Calculated properties

Crystal	Symmetry	System	Method	Remark	Result
tetragonal Ag2 In5	No. 139	aluminum substitutional on indium (Al_In) (site 2 of 3), 1-in-25 replacement	DFT (r2SCAN)	-	⟨d⟩ from the doped site to its 13 NNs 3.157 Å; change in cell volume per atom -0.992 %
triclinic Au11 Pt1 Sr1	No. 2	nickel substitutional on gold (Ni_Au) (next to 11 Au, 1 Pt and 1 Sr), 1-in-22 replacement	DFT (r2SCAN)	doubtful: the result may have an error that comes from the set-up or the analysis	⟨d⟩ from the doped site to its 13 NNs 3.100 Å